Calculated properties

According to RPBE//rev-vdW-DF2, RuCl2(CO)3 adsorbed on Al-terminated RuAl(100) precovered with 3.7 Cl per nm² (1.07 nm² cell) (remark: the same calculation in rev-vdW-DF2 missed its lab check on clean surfaces; an adsorbed state may be short-lived; it may split as it lands; the search may have missed a lower arrangement of the layer) has a weakening of adsorption relative to the clean surface (positive if weaker) of 0.98 eV.

At the r²SCAN level, amorphous indium lanthanum oxide (In:La = 5:1 in atomic ratio) with interstitial hydrogen (site-averaged value) (remark: a learned potential made the glass; not checked against measurements) shows a lowest single-hop barrier for proton transfer to another O, charge +1 of 0.63 eV and an Ea,min of a single metal-to-metal H hop, q = -1 of 0.57 eV.